Computed values

According to r2SCAN+rVV10, the originally bare (010) face of alpha-MoO₃ after uptake of 10.8 HF molecules per square nanometer (cell area 1.29 nm²) (remark: a rebuilt layer, which a real surface needn't reach; from a provisional projection; the slab may be too thin) has a mean H-O ICOHP (added H bonded to 1 O) of -8.78 eV and a mean H-O bond order ICOBI (added H bonded to 1 O) of 0.68.
According to r2SCAN+rVV10, initially bare hexagonal La₂O₃(0001) after adsorption of 1.7 HCl per nm² (cell area 1.20 nm²) (remark: from a provisional projection) has a mean H-O ICOHP (added H bonded to 1 O) of -9.40 eV and a mean H-O bond order ICOBI (added H bonded to 1 O) of 0.82.
According to r2SCAN+rVV10, the originally adsorbate-free (001) facet of anatase TiO₂ after an uptake of 3.1 HF per nm² (cell area 1.28 nm²) (remark: a rebuilt layer, which a real surface needn't reach; from a provisional projection; the starting surface has a lower form) has a mean H-O ICOHP (added H bonded to 1 O) of -9.33 eV and a mean H-O bond order ICOBI (added H bonded to 1 O) of 0.74.